Calculated properties

PtBi2 [I4/mmm] / DFT (PBEsol) / lowest zone-center optical phonon frequency (negative if imaginary): 35.01 cm-1
YNbO4 [P2/c] / MACE-MPA-0+D3(BJ) (machine-learned potential) / lowest zone-center optical phonon frequency (negative if imaginary): 134.7 cm-1
Fe2PtPd [Pmmm, #47] / MACE-MPA-0 (machine-learned potential) / lowest zone-center optical phonon frequency (negative if imaginary): 92.89 cm-1
Al2PAs [R3m, #160] / PET-OMat-S (machine-learned potential) / lowest zone-center optical phonon frequency (negative if imaginary): 86.50 cm-1
NiZnAs2Te2 [Pmn21, #31] / PET-OMat-S (machine-learned potential) (remark: doubtful: it relaxed to a cell whose proportions differ from the given one's by over 8%) / lowest zone-center optical phonon frequency (negative if imaginary): 34.38 cm-1
HfTa2C3 [Immm, #71] / PET-OMat-S (machine-learned potential) / lowest zone-center optical phonon frequency (negative if imaginary): 120.5 cm-1
HfZrN [Cmmm] / DFT (PBEsol) / lowest zone-center optical phonon frequency (negative if imaginary): 28.79 cm-1
GaAl2N2As [P21, #4] / MACE-MPA-0 (machine-learned potential) / lowest zone-center optical phonon frequency (negative if imaginary): 110.5 cm-1
MoGeSi [C2/m, #12] / MACE-MPA-0 (machine-learned potential) / lowest zone-center optical phonon frequency (negative if imaginary): 155.2 cm-1
platinum disulphide [P-3m1, #164] / PET-OMat-S+D3(BJ) (machine-learned potential) / lowest zone-center optical phonon frequency (negative if imaginary): 290.8 cm-1
Cd6Te5Se [P31m, #157] / PET-OMat-S+D3(BJ) (machine-learned potential) / lowest zone-center optical phonon frequency (negative if imaginary): 24.33 cm-1
Sc3In2N5 [C2/m, #12] / PET-MAD-S 1.6 (machine-learned potential) / lowest zone-center optical phonon frequency (negative if imaginary): 121.7 cm-1
Cd4SSeTe2 [Cm] / MACE-MPA-0+D3(BJ) (machine-learned potential) / lowest zone-center optical phonon frequency (negative if imaginary): 27.81 cm-1
Ga4P2AsSb [R3m, #160] / DFT (PBEsol) / lowest zone-center optical phonon frequency (negative if imaginary): 41.50 cm-1
HgZnSSe [R3m, #160] / MACE-MPA-0 (machine-learned potential) / lowest zone-center optical phonon frequency (negative if imaginary): 36.29 cm-1
WMoGeSi3 [Amm2, #38] / SevenNet-0 (machine-learned potential) / lowest zone-center optical phonon frequency (negative if imaginary): 72.74 cm-1